First-principles data

Compound; Symmetry; Case; Method; Nuclear quadrupole coupling constant (NQCC) of gallium-69 [MHz]; Quadrupole asymmetry parameter; ∫(ρ↑ − ρ↓) dV over the atom's Voronoi cell [electrons]
wurtzite GaN; P6_3mc; substitutional sodium impurity at the gallium site (Na_Ga), charge +1, spin 3/2, about C3v symmetry, nucleus: Ga with 4 N at 1.94 to 2.01 Å, 4.95 Å from the atom with the most spin; HSE06 hybrid DFT; 15.2; 0.00; 0.000